Calculated properties

## the gas-phase reaction ZnCpMe → ZnCp + Me
PBE0-D3(BJ) results
Zn-C distance to the leaving ligand in the reactant: 1.927 Å
total Wiberg-Mayer bond order to the leaving ligand: 0.75
relaxed force constant of the bond that breaks: 231 N/m
Bader charge on the leaving ligand in the reactant: -0.35 e
electronic dissociation energy to unrelaxed fragments: 340 kJ/mol

## bare (111)-oriented iridium surface, F atom (bonded to N; one of 3 alike) of intact adsorbed NF3, adsorbate coverage of 0.98 per nm²
r2SCAN ΔSCF on r2SCAN+rVV10 geometries results
remark: its lab check passed, but had no case like this; at best metastable, as a reacted form is lower
core-level F 1s binding energy (from the Fermi level, calibrated to one measured line): 685.70 eV